Simulation summary

| compound | symmetry | case | functional | remark | energy relative to the R3m order with 40% unlike pairs [meV/atom] |
|---|---|---|---|---|---|
| ordered GeSe₀.₅Te₀.₅ | R3m | R3m order with 55% unlike pairs | MACE-MPA-0 (machine-learned potential) | doubtful: it includes the strain energy of another functional's geometry | -12.77 |
| InBiSe₂ | Cm | - | r2SCAN meta-GGA | - | -6.890 |